| crystal | case | theory | Hirshfeld partial charge on indium [e] | Hirshfeld (stockholder) charge of each Cl atom [e] | Hirshfeld charge on the bis(trimethylsilyl)amido ligand [e] | Hirshfeld spin density on In | Hirshfeld spin population per Cl atom | Hirshfeld spin population on the bis(trimethylsilyl)amido ligand |
|---|---|---|---|---|---|---|---|---|
| gaseous InCl2(hmds)⁺ | doublet, cation of: (bis(trimethylsilyl)amido)dichloroindium | ωB97X-D3(BJ) | 0.68 | -0.17 | 0.65 | 0.02 | 0.00 | 0.97 |